DFT results

rhombohedral AlF3, nitrogen-on-fluorine substitution by HSE06 (remark: this charge state isn't settled) → dNN(N–Al) at q = -2 1.71 angstrom, displacement of N from the lattice site in charge state -2 0.40 angstrom